Simulation summary

WC gives a sheet of HfZrSe₂Te₂ a N(E) within ~0.2 eV of EF of 0.166 states/eV per atom.
HSE06@PBE gives a sheet of WMoO₆ (remark: doubtful) a CBM depth below vacuum of 6.42 eV.
r²SCAN predicts that triclinic Li₂BiAsF₁₂ (P-1) (+1.6% biaxial strain parallel to (001)) has a calculated band gap of 3.87 eV.
PBE+D3(BJ) gives monoclinic Nb₂Re₂Se₇Te (Pm) a N(E) within ~0.4 eV of EF of 0.524 states/eV per atom.
HSE gives rock-salt LiCl (Fm-3m) (+3% biaxial strain in the (111) plane) a calculated band gap of 7.38 eV. Experiment gives unstrained LiCl (NaCl structure, Fm-3m) a band gap of 9.4 eV.
GGA-PBEsol gives tetragonal InGaS₂ (P4/mmm) a N(E) within ~0.2 eV of EF of 0.370 states/eV per atom, a polycrystalline shear modulus in the Voigt-Reuss-Hill approximation of 27.77 GPa, an E_Hill of 73.55 GPa, a C11 of 104.9 GPa, a C12 of 62.46 GPa and a C13 of 39.20 GPa.
DFT-LDA gives NbW3Si8 (Cmmm) (-1% uniaxial strain along [010]) a N(E) within ~0.4 eV of EF of 0.231 states/eV per atom.
GGA-PBEsol gives tetragonal ZrTiO₄ (P-4m2) (2 GPa) a relative change in volume ΔV/V0 of -1.105 %.
PET-OMat-S (machine-learned potential) gives trigonal NbSi₅C₆ (P3m1) a polycrystalline shear modulus in the Voigt-Reuss-Hill approximation of 115.1 GPa, an E_Hill of 289.5 GPa, a C11 of 410.7 GPa, a C12 of 96.23 GPa, a C13 of 81.07 GPa and a C33 of 456.7 GPa.
rev-vdW-DF2 predicts that tetragonal CuMnSb (I-4m2) (+1% biaxial strain parallel to (100)) has a net magnetization of 0.00 μB/atom.
PET-OMat-S (machine-learned potential) predicts that tetragonal Zr₂PtCu (P4/mmm) has a cell volume per atom of 18.1 Å^3/atom.
vdW-DF-C09 gives SnMoS4 (P-6m2) (-2.4% biaxial strain in the (0001) plane) a strain energy Es of 17.92 meV/atom and an average in-plane stress (σxx + σyy)/2 (tensile > 0) of -6.247 GPa.
PET-OMat-S (machine-learned potential) gives trigonal PbSi₂C₃ (P3m1) (remark: without LO-TO splitting) an ω_max(Γ) of 849 1/cm.
SevenNet-l3i5 (machine-learned potential) predicts that monoclinic CoZn₂O₃ (Cm) has a cell volume per atom of 12.4 Å^3/atom.
r²SCAN gives orthorhombic H₂Mg₂SiO₅ (Imm2) a CBM effective mass of 0.47 m₀.
r²SCAN predicts that a sheet of NbZrS₂Te₂ (+1.2% equibiaxial in-plane strain) has a calculated band gap of 0.00 eV.